Simulation summary

Within harmonic transition-state theory on RPBE//rev-vdW-DF2, the reaction Ru(EtCp)(dmpd)* → Ru(cyclo[C(CH2CH2)CHCHCHCH])(dmpd)* + H* on Ru(10-11) (dmpd: 2,4-dimethylpentadienyl) is found to have a log10 of the reverse reaction rate per site in s⁻¹ at unit coverages and 300 °C of -17.7 and a log10 of the reaction probability per gas-surface collision at 300 °C of -22.0.